DFT results

Crystal & Symmetry & System & Functional & Remark & ¹³C isotropic hyperfine parameter a$_{iso}$ [MHz] & b(¹³C) (where A∥ = a + 2b) [MHz] \\
\hline
3C-CSi & F$\bar{4}$3m, #216 & vacancy–Al defect pair (VC–AlSi), 3C polytype, charge 0, spin 1/2, about Cs symmetry, nucleus: C with 4 Si at 1.88 to 1.90 Å, 1.9 Å from the atom with the most spin & r2SCAN on HSE06 geometries & in a test radical the isotropic part was over 25% off the all-electron value & 16.5 & 2.01 \\